First-principles data

r2SCAN gives orthorhombic HfZrTa$_{2}$O$_{8}$ (Pmmm, orthorhombic) a formation energy of -3.21 eV/atom.
r²SCAN+D3(BJ) predicts that Cu2ZnSiSe4 (I-4) (remark: doubtful: it includes the strain energy of another functional's geometry) has a formation energy of -0.48 eV/atom.
PBEsol gives hexagonal LaH$_{2}$F (P6/mmm, hexagonal) (-3% [11-20] uniaxial strain, lateral dimensions fixed) a lowest optical phonon at the zone centre (negative if imaginary) of 38.12 cm⁻¹ and a mean electronic relative permittivity of 3.990.
optB88-vdW predicts that CdHgBe2Se4 (P3m1) has an electron effective mass of 0.09 m_e.